## Ga₃Al₂NP₄ (010) surface [Cm], 7.5 Å slab
hybrid DFT (HSE06) results
valence band maximum below the vacuum level: 6.07 eV

## ZnInAsSe (112̄0) surface [R3m], 12.5 Å slab
DFT (r2SCAN) results
valence band maximum below the vacuum level: 5.46 eV

## CsIBr₂ (cesium dibromoiodide) [R3̄m], (112̄0) face, 9.6 Å slab
hybrid DFT (HSE06) results
valence band maximum below the vacuum level: 6.56 eV

## TlHBr₂ (100) surface [I4/mcm], 14.7 Å slab
DFT (PBEsol) results
valence band maximum below the vacuum level: 6.01 eV

## Re₂STe₃ [P1̄], atomically thin sheet, 2 monolayers
r²SCAN+D3(BJ)-ATM results
valence band maximum below the vacuum level: 4.97 eV

## Ca₂CuFeO₃S, film, in (100) orientation,, thickness of about 8 Å, with substitution of the outermost Fe by Al
hybrid DFT (HSE06) results
remark: doubtful
valence band maximum below the vacuum level: 4.21 eV

## Cd₂ZnSe₃ (101̄0) surface [P31m], 18.8 Å slab
DFT (r2SCAN) results
valence band maximum below the vacuum level: 5.96 eV

## MgSn₄ZnO₆ [Cm], atomically thin sheet, 1-layer-thick film
MS0 results
remark: doubtful
valence band maximum below the vacuum level: 5.30 eV

## Ag₂SiTe₃ (010) surface [P2₁/c], 3.6 Å slab
WC results
valence band maximum below the vacuum level: 5.28 eV

## Hg₅S₂Te₃ (100) surface [I4̄m2], 4.4 Å slab
DFT (r2SCAN) results
remark: doubtful: the cells may differ in a second way, such as a distortion that only some of them made, so their differences needn't come from the stated change
valence band maximum below the vacuum level: 5.23 eV

## La₃AuS₆ (110) surface [P1̄], 14.2 Å slab
DFT (r2SCAN) results
remark: doubtful: the cells may differ in a second way, such as a distortion that only some of them made, so their differences needn't come from the stated change
valence band maximum below the vacuum level: 5.66 eV

## ScOCl, I substituting for Cl in a sheet, 1 in 8
mTASK results
remark: doubtful
valence band maximum below the vacuum level: 7.62 eV